Calculated properties

PBEsol+DMFT gives orthorhombic Ti5Co6Cu [Immm, no. 71] a max. long-lived d moment (PM state) of 0.273 Bohr magnetons, a largest instantaneous d-shell moment m_inst of 1.617 Bohr magnetons and a quasiparticle mass enhancement of 1.421.
PBEsol+DMFT gives the (100) surface of B19 TiAu [Pmma] (4.6 Å film) a max. long-lived d moment (PM state) of 0.798 Bohr magnetons, a largest instantaneous d-shell moment m_inst of 1.821 Bohr magnetons and a quasiparticle mass enhancement of 1.687.